Computed values

Q: What does AM05 give for Ca3La3Pb2 (R-3m) (2 + 2 superlattice) (remark: doubtful: it includes the strain energy of another functional's geometry)?
A: The heat of formation is -0.36 eV per atom.

Q: What does GGA-PBEsol give for PdNiSTe (P3m1)?
A: The N(E) within ~0.4 eV of E_F is 0.589 states/eV per atom.

Q: What does r²SCAN give for antiperovskite Li3OBr?
A: The heat of formation is -1.93 eV per atom.

Task: estimate the DFT-LDA result for HfTiN2 (P-3m1).
Answer: N(E) within ~0.4 eV of E_F 0.444 states/eV per atom

Task: estimate the r²SCAN result for Hg2TeSe (P3m1) (m/n superlattice, m = 4, n = 4).
Answer: calculated band gap E_g 0.00 eV

Task: estimate the MACE-MPA-0 (machine-learned potential) result for Al2B2N2AsP (P3m1) (m/n superlattice, m = 1, n = 1).
Answer: shear modulus (VRH average) 72.41 GPa, aggregate Young's modulus Y (VRH) 183.0 GPa, elastic stiffness c11 232.3 GPa, elastic stiffness c12 86.71 GPa, elastic stiffness c13 61.99 GPa and elastic stiffness c33 273.9 GPa

Q: What does r²SCAN give for NaAgO (Pmmm) (m/n superlattice, m = 1, n = 1)?
A: The mean Na–neighbor distance (2 nearest neighbors) is 2.367 Å.

Q: What does vdW-DF-cx give for AuBiNCl (R3m) (remark: doubtful: it includes the strain energy of another functional's geometry)?
A: The heat of formation is 0.41 eV per atom.